DFT results

When a vacant Si site near the boundary between Si₄O₅N₂ and a Si(001) substrate (1.0 Å into the Si from interface 1, at a site bonded to 1 O + 3 Si) is calculated with r²SCAN (remark: one site in one model; one charge is only metastable; its rebonding leaves an atom further out short of a bond; the same calculation in HSE06 missed its lab check), the +2/+1 CTL with respect to the VBM of Si is -0.28 eV.
When a complex of hydrogen with silicon-site carbon close to where Si₃N₄ meets (001)-oriented Si (3.8 Å into the Si from interface 1) is calculated with HISS (remark: one site in one model; one charge is only metastable; the same calculation in HSE06 missed its lab check), the +1/0 CTL with respect to the VBM of Si is 1.47 eV, the +1/-1 CTL with respect to the VBM of Si is 1.46 eV and the 0/-1 CTL with respect to the VBM of Si is 1.45 eV.
When an O vacancy with added H and OH near the interface of SiO2 on Si(001) (model 2) (0.8 Å into the Si from interface 1) is calculated with HISS (remark: one site in one model; a metastable level in HSE06; a lower structure may be missing; the same calculation in HSE06 missed its lab check), the +2/+1 CTL with respect to the VBM of Si is 0.47 eV.
When interstitial H near the interfaces of the HfO₂/SiO₂/Si(001) structure (4.8 Å into the amorphous HfO2 from interface 2, the first interface of SiO2 with HfO2, bonded to 1 O at charge +1, bonded to 3 Hf at charge -1) is calculated with TASK (remark: one site in one model; one charge is only metastable; the H stays a proton, with its electrons on the stack's own atoms; the same calculation in HSE06 missed its lab check), the +1/0 CTL with respect to the VBM of Si is 1.28 eV and the 0/-1 CTL with respect to the VBM of Si is -1.70 eV.
When a Si vacancy near the interface of Si2N2O on Si(001) (9.0 Å into the Si from interface 2, at a site bonded to 4 Si) is calculated with TASK (remark: one site in one model; the defect moves or rebonds away from this site; a broken-symmetry spin state; the same calculation in HSE06 missed its lab check), the 0/-1 CTL with respect to the VBM of Si is 0.39 eV.
We ran r²SCAN on interstitial H near the interface of Al2O3 on Si(001) (0.8 Å into the amorphous Al2O3 from interface 2, the lower (001) face of Si against Al2O3, bonded to 1 O at charge +1, bonded to 1 Si at charge -1) (remark: one site in one model; one charge is only metastable; the defect moves or rebonds away from this site; the same calculation in HSE06 missed its lab check) and found that its +1/0 CTL with respect to the VBM of Si is 0.87 eV.
We ran r²SCAN on a complex of hydrogen with silicon-site phosphorus close to where HfO₂ meets (001)-oriented Si (8.5 Å into the Si from interface 1, the upper (001) face of Si against HfO2) (remark: one site in one model; the passivant doesn't stay bonded at the defect; the same calculation in HSE06 missed its lab check) and found that its +2/0 CTL with respect to the VBM of Si is 0.04 eV.
We ran TASK on an O vacancy with added 2 H near the interface of Hf0.5Zr0.5O2/SiO2 on Si(001) (0.1 Å into the amorphous Hf0.5Zr0.5O2 from interface 2, the first interface of SiO2 with Hf0.5Zr0.5O2) (remark: one site in one model; a metastable level in HSE06; includes a wider rearrangement of the stack; its depth differs with its charge; the same calculation in HSE06 missed its lab check) and found that its +2/+1 CTL with respect to the VBM of Si is 0.95 eV.